First-principles data

Task: estimate the PET-OMat-S (machine-learned potential) result for ZnCd4S4Te (space group I-4m2).
Answer: Hill shear modulus 17.96 GPa, modulus of elasticity (Hill average) 48.20 GPa, C11 80.41 GPa, C12 27.78 GPa, C13 44.07 GPa and C33 64.84 GPa

Task: estimate the r²SCAN result for VAlO<sub>3</sub> (space group R-3).
Answer: maximum spin magnetic moment on a single atom 1.842 Bohr magnetons

Task: estimate the GGA-PBE result for ordered MgGeAs<sub>0.5</sub>P<sub>1.5</sub> (space group C2).
Answer: average electron effective mass 0.14 m_e

Q: What does HSE give for a P<sub>Se</sub> center in Li<sub>3</sub>LaCSe (space group Cm) (1 of 4 replaced)?
A: The computed maximum gap around the Fermi energy is 1.921 eV and the computed gap between the highest occupied and lowest unoccupied levels is 0.000 eV.

Q: What does PBE+D3(BJ) give for a two-dimensional structure of 2H-SnS<sub>2</sub> (2-layer stack)?
A: The cleaving energy is 0.33 J/m2.

Q: What does GGA-PBE give for a neutral Va<sub>Ta</sub> center (site 2 of 2) in HfTa<sub>4</sub>C<sub>5</sub> (space group C2/m) (pure-element reservoirs, 30-atom supercell) (remark: doubtful: it includes the strain energy of another functional's geometry)?
A: The defect formation enthalpy ΔH<sub>f</sub> is 4.38 eV.

Q: What does EAM (force field) give for Co<sub>2</sub>Ag (space group I4/mmm)?
A: The Hill shear modulus is 51.31 GPa, the modulus of elasticity (Hill average) is 138.3 GPa, the C11 is 235.3 GPa, the C12 is 89.78 GPa, the C13 is 135.9 GPa and the C33 is 175.7 GPa.

Q: What does RPBE give for GeFe2O4 (space group Fd-3m) (remark: doubtful: it includes the strain energy of another functional's geometry)?
A: The ΔH<sub>f</sub> is -1.07 eV atom⁻¹.

Q: What does r²SCAN give for a C<sub>N</sub> center in cubic Cu<sub>3</sub>N (1 of 8 replaced)?
A: The computed gap between the highest occupied and lowest unoccupied levels is 0.000 eV.

Q: What does r²SCAN give for CsRbCd2Br6 (space group Fm-3m) (remark: doubtful: the cell and its end members may not have kept one structure)?
A: The CsCdBr<sub>3</sub>–RbCdBr<sub>3</sub> mixing energy (Pm-3m endmembers as reference) is 0.319 meV/atom.

Task: estimate the LDA result for a (0001) slab of hexagonal TaSi<sub>2</sub> (film thickness 10.9 Å).
Answer: electron work function 4.57 eV
In experiments on TaSi2 (P6222), the work function is 4.71 eV (298 K).

Q: What does MACE-MPA-0 (machine-learned potential) give for Cl substituting for S in HfOS (space group P213) (1 in 8)?
A: The ΔE<sub>sub</sub> is -0.02 eV.

Q: What does GGA-PBE give for a Bi<sub>Ti</sub> center in ordered Zr<sub>0.5</sub>Ti<sub>0.5</sub>O<sub>2</sub> (space group I-4m2) (1-in-5 doping, with -1% equibiaxial strain parallel to (001)) (remark: doubtful: it includes the strain energy of another functional's geometry)?
A: The ΔE<sub>sub</sub> is 7.18 eV.

Q: What does r²SCAN give for Ta substituting for Nb in NbMo2 (space group P-3m1) (16.7% Ta)?
A: The unit cell dimension a is 4.511 angstrom, the unit cell dimension c is 2.784 angstrom, the avg. dopant–NN distance (8 neighbors) is 2.777 angstrom and the ΔV/V (per-atom volumes) is 0.108 %.

Q: What does GGA-PBEsol give for the (001) surface of PtBiTe (space group P213) (10.2 Å film) (remark: doubtful: it includes the strain energy of another functional's geometry)?
A: The E<sub>surf</sub> is 0.65 J/m2.

Task: estimate the GGA-PBEsol result for Sc<sub>2</sub>InN<sub>3</sub> (space group Pmmm) (remark: doubtful).
Answer: total (electronic + ionic) dielectric constant 55.6